Calculated properties

ordered Cs0.25Rb0.25K0.5SrBi (space group #107), +1.6% biaxial strain in the (001) plane / r2SCAN / lattice constant a: 8.246 Å / lattice constant c: 17.18 Å / density: 4.217 g/cm³ / mean distance to the nearest neighbour: 3.473 Å / shortest distance from K to its first shell of neighbours: 3.619 Å / longest distance from K to its first shell of neighbours: 3.619 Å
Pb3HgZn3S7 (space group R3m) / OFR2 (remark: doubtful: it includes the strain energy of another functional's geometry) / formation energy: -0.52 eV per atom
hafnium cobalt phosphide Hf4CoP (space group #124), -2.25% uniaxial strain along [001] / r2SCAN / lattice constant a: 6.327 Å / lattice constant c: 5.248 Å / density: 12.71 g/cm³ / mean distance to the nearest neighbour: 2.652 Å / shortest distance from Hf to its first shell of neighbours: 2.666 Å / longest distance from Hf to its first shell of neighbours: 3.415 Å
Mg2NiCu (space group Fm-3m) / LDA / density of states within about 0.2 eV of the Fermi level: 0.400 states/eV per atom / mean Fermi velocity: 8.089 10⁵ m/s / shear modulus (Hill average): 41.78 GPa / Young's modulus (Hill average): 108.6 GPa / elastic constant C11: 113.3 GPa / elastic constant C12: 79.30 GPa
intermetallic MnPt3 (space group #194) / OFR2 / net magnetic moment: 1.10 μB per atom [lab value: MnPt3 (Cu3Au type, Pm-3m): saturation moment per atom 1.03 μB (77 K)]
iron cobalt silicide Fe3CoSi4 (space group #146) / PBEsol+DMFT / largest lasting moment of a d shell in the paramagnet: 0.386 μB / largest instantaneous moment of a d shell: 1.634 μB / mass enhancement of the quasiparticles: 1.546
C2H8N6NiS2 (space group P21/c) / MGGAC / computed band gap: 2.04 eV
ordered Cd0.2Zn0.8Se0.2Te0.8 (space group #44) / SG4 (remark: without LO-TO splitting) / highest zone-center phonon frequency: 218 cm⁻¹
Ni3CuAl6 (space group P3m1) / SOGGA / computed band gap: 0.00 eV
lithium mercury gallium selenide LiHg2GaSe4 (space group #82) / HSE06 / mean electron effective mass: 0.14 electron masses
zirconium ruthenium iron silicide ZrRuFeSi (space group #216) / optPBE-vdW (remark: without LO-TO splitting) / highest zone-center phonon frequency: 260 cm⁻¹
Pb5ZnSe6 (space group C2/m), +2% uniaxial strain along [001] / vdW-DF2 (remark: doubtful) / mean electron effective mass: 0.19 electron masses